AlN (aluminum nitride), hafnium–vacancy complex (Hf_Al–V_Al)
functional: DFT-HSE06
remark: v_Al can rearrange into a lower defect
binding energy Eb (Fermi level at the valence band maximum, > 0 is attractive): -0.55 eV
binding energy Eb (Fermi level in the middle of the gap, > 0 is attractive): 2.08 eV
binding energy Eb (Fermi level at the conduction band minimum, > 0 is attractive): 1.32 eV
binding energy Eb (neutral pair from neutral constituents, > 0 is attractive): 4.24 eV